compound; symmetry; system; theory; remark; result
HfTi4N5; I4/m; (001) surface, 8.7 Å film; r2SCAN meta-GGA; doubtful: it includes the strain energy of another functional's geometry; surface energy γ 1.56 J/m2
AgInSn; P3m1; -; PET-OMAD-S (machine-learned potential); -; enthalpy of formation 0.02 eV/atom
monoclinic Cu2GeS3; -; (010) facet, 16.7 Å slab; PW91; doubtful: it includes the strain energy of another functional's geometry; surface energy γ 0.44 J/m2
zinc-blende InBi; -; (110) facet, 9.7 Å slab; RPBE; -; VBM depth below vacuum 4.04 eV
ZrTiNbN3; C2; -; r2SCAN meta-GGA; -; V/N 10.8 A^3/atom
ZrTiO4; Pmma; (100) facet, 7.8 Å slab; TPSS; -; E_vac − E_CBM 4.15 eV
Sc3Al2N5; R-3m; neutral Al vacancy defect, 40-atom host supercell; AM05; doubtful: the moment doesn't fit the electron count, so bands are partly filled on this k-mesh; "calculated widest gap in the density of states around E_F 0.630 eV; calculated gap between the highest occupied and lowest unoccupied levels 0.000 eV"
GaAl3O6; R3; neutral Al vacancy defect (site 2 of 3), 40-atom host supercell; DFT (PBE); -; "net magnetic moment of the simulation cell (spin only) 3 μB; maximum local spin moment 0.252 μB"
TiO; P-6m2; -; DFT-LDA; doubtful; N(E) within ~0.2 eV of E_F 0.036 states/eV per atom
TaWMoN3; Pmn21; neutral Mo vacancy defect, pure-element reservoirs, 24-atom supercell; MACE-MPA-0 (machine-learned potential); -; energy of formation 0.36 eV
GeSi3O8; P-4; Al substituting for Si (site 2 of 2), 1 in 6; MACE-MPA-0 (machine-learned potential); -; substitutional energy 1.58 eV
AgP2; P21/c; (001) facet, 18.1 Å slab; PBE+D3; -; VBM depth below vacuum 5.27 eV